Calculated properties

We ran r2SCAN meta-GGA on VNb4C2N3 [P3m1] and found that its a is 2.959 Å and its lattice parameter c is 14.09 Å.

When CdZn2S2Se [R3m] is calculated with r2SCAN meta-GGA, the a is 3.954 Å and the lattice parameter c is 29.76 Å.

We ran r2SCAN meta-GGA on In7N6As [P1] and found that its a is 3.611 Å, its lattice constant b is 8.124 Å and its lattice parameter c is 8.948 Å.

When Br substituting for Ga (3-fold site) in FeGa3 [P42/mnm] (1 in 24) is calculated with r2SCAN meta-GGA (remark: doubtful), the a is 6.229 Å, the lattice parameter c is 6.559 Å, the average distance from the dopant site to its 3 nearest neighbors is 2.625 Å and the change in cell volume per atom is 2.424 %.

We ran r2SCAN meta-GGA on HfTi2O6 [Cm] and found that its a is 14.49 Å, its lattice constant b is 3.064 Å and its lattice parameter c is 4.758 Å.

We ran r2SCAN+D3(BJ) on nitrogen on the sulfur site (N_S) (site 1 of 4) in Mo2WZrS8 [P-6m2] (1 in 24) and found that its a is 3.249 Å, its lattice parameter c is 24.62 Å, its average distance from the dopant site to its 3 nearest neighbors is 2.013 Å and its change in cell volume per atom is -0.817 %.

We ran r2SCAN meta-GGA on ruthenium on the iridium site (Ru_Ir) in Al4CoIr2La [R-3m] (1 in 8) and found that its a is 4.170 Å, its lattice parameter c is 26.96 Å, its average distance from the dopant site to its 7 nearest neighbors is 2.520 Å and its change in cell volume per atom is -0.001 %.

We ran r2SCAN meta-GGA on Cd3STe2 [P3m1] and found that its a is 4.476 Å and its lattice parameter c is 10.99 Å.